DFT results

When the neutral Sn_S defect (next to 1 Pb and 5 Sn) in PbSn4S5 (I4, No. 79) (30-site supercell) is calculated with DFT (PBEsol), the theoretical gap between the highest occupied and lowest unoccupied levels is 0.000 eV.
We ran HSE06 hybrid DFT on the Se_Sc defect in wolframite-type ScTaO4 (P2/c, No. 13) (1 of 4 replaced) and found that its theoretical gap between the highest occupied and lowest unoccupied levels is 1.923 eV and its M_tot per cell is 1 μ_B.
When P substituting for O (site 1 of 4) in BaH2Cu3V2O10 (C2/m) (1 in 20) is calculated with HSE06 hybrid DFT (remark: not the ground state), the theoretical gap between the highest occupied and lowest unoccupied levels is 1.250 eV, the M_tot per cell is 3 μ_B and the maximum local spin moment is 0.723 μ_B.
When Cl substituting for S (site 1 of 8) in BeCdZn2S4 (Cm) (1 in 16) is calculated with RS-DDH, the theoretical gap between the highest occupied and lowest unoccupied levels is 0.000 eV.
We ran r2SCAN meta-GGA on Si substituting for P (site 1 of 4) in Ga7N2P4As (Cm) (1 in 12) and found that its theoretical gap between the highest occupied and lowest unoccupied levels is 0.000 eV.
When the Pb_Ir defect in a sheet of IrSF (1 of 12 replaced) is calculated with HSE12s (remark: doubtful: differences from other cells or methods may come from unequal k-meshes, smearings or other settings), the theoretical gap between the highest occupied and lowest unoccupied levels is 0.253 eV.
When the neutral v_Ta defect (site 2 of 2) in Ta3VN4 (P-6m2, No. 187) (32-site supercell) is calculated with SCAN+rVV10, the theoretical gap between the highest occupied and lowest unoccupied levels is 0.000 eV.
When the Mg_Li defect in LiCl2 (P-1, No. 2) (1 of 8 replaced) is calculated with HSE06 hybrid DFT, the theoretical gap between the highest occupied and lowest unoccupied levels is 2.389 eV, the M_tot per cell is 1 μ_B and the maximum local spin moment is 0.475 μ_B.
We ran DFT-LDA on the neutral P_i defect in Ga7P2AsSb4 (R3m, No. 160) (42-site supercell) and found that its theoretical gap between the highest occupied and lowest unoccupied levels is 0.000 eV.
When the C_S defect (4-fold site) in Bi2OS2 (P4/nmm, No. 129) (12.5% C doping) is calculated with rVV10 (remark: doubtful: the moment doesn't fit the electron count, so bands are partly filled on this k-mesh), the theoretical gap between the highest occupied and lowest unoccupied levels is 0.000 eV.
When a neutral Na-on-Ag antisite in NaAgF4 (I4/mcm) (24-atom cell) is calculated with TM (remark: doubtful: the cell, or its vacuum, may be too small for this result), the theoretical gap between the highest occupied and lowest unoccupied levels is 0.029 eV.
When the neutral V_Si defect (next to 1 Ge, 1 Si and 2 Sn) in ordered Sn0.125Ge0.6875Si0.1875 (Pm, No. 6) (32-site supercell) is calculated with r2SCAN meta-GGA, the theoretical gap between the highest occupied and lowest unoccupied levels is 0.000 eV.
We ran B3PW91 on Mn substituting for Sb (5-fold site) in stibnite Sb2S3 (Pnma) (1 in 16) and found that its theoretical gap between the highest occupied and lowest unoccupied levels is 1.198 eV, its M_tot per cell is 4 μ_B and its maximum local spin moment is 3.849 μ_B.
When the Ge_P defect (next to 4 Al) in In3Al3N4P2 (P1, No. 1) (1 of 4 replaced) is calculated with HSE06 hybrid DFT, the theoretical gap between the highest occupied and lowest unoccupied levels is 0.000 eV.
We ran DFT (PBEsol) on the Ir_Mg defect in wurtzite MgTe (6.25% Ir doping) and found that its theoretical gap between the highest occupied and lowest unoccupied levels is 0.439 eV.
We ran rVV10 on the neutral V_Te defect (site 5 of 6) in TaTe3 (P21/m, No. 11) (32-site supercell) and found that its theoretical gap between the highest occupied and lowest unoccupied levels is 0.000 eV.
We ran DFT (PBEsol) on the Bi_Te defect (site 2 of 4) in BaCu6SeTe6 (P2, No. 3) (8.33% Bi doping) and found that its theoretical gap between the highest occupied and lowest unoccupied levels is 0.000 eV.
We ran DD-RSH-CAM on the Ta_Ge defect in chalcopyrite ZnGeAs2 (1 of 8 replaced) and found that its theoretical gap between the highest occupied and lowest unoccupied levels is 0.531 eV, its M_tot per cell is 1 μ_B and its maximum local spin moment is 0.613 μ_B.
When the C_N defect (site 1 of 9) in BiN9 (P-1, No. 2) (1 of 36 replaced) is calculated with HSE06+D3(BJ), the theoretical gap between the highest occupied and lowest unoccupied levels is 1.718 eV, the M_tot per cell is 1 μ_B and the maximum local spin moment is 0.241 μ_B.
When the Zn_N defect in AgBC4N4 (P-43m, No. 215) (1 of 16 replaced) is calculated with r2SCAN meta-GGA (remark: doubtful), the theoretical gap between the highest occupied and lowest unoccupied levels is 0.983 eV.
We ran HSE06 hybrid DFT on the C_Ge defect (site 6 of 8) in ordered Sn0.125Si0.375Ge0.5 (Pm, No. 6) (1 of 16 replaced) (remark: doubtful: the k-points may have missed a band edge, or a crossing of bands) and found that its theoretical gap between the highest occupied and lowest unoccupied levels is 0.120 eV.
We ran DFT-LDA on the neutral H_i defect in In5Al2PAs6 (Imm2, No. 44) (28-site supercell) and found that its theoretical gap between the highest occupied and lowest unoccupied levels is 0.000 eV.
When the In_Zn defect (3-fold site) in MgZn2WO6 (R3, No. 146) (1 of 8 replaced) is calculated with HSE06 hybrid DFT (remark: doubtful: the k-mesh, or the interpolation on it, may be too coarse), the theoretical gap between the highest occupied and lowest unoccupied levels is 0.074 eV.
When the In_Zr defect (site 1 of 2) in HfZr2TiSe8 (P3m1, No. 156) (1 of 8 replaced) is calculated with r2SCAN+rVV10, the theoretical gap between the highest occupied and lowest unoccupied levels is 0.000 eV.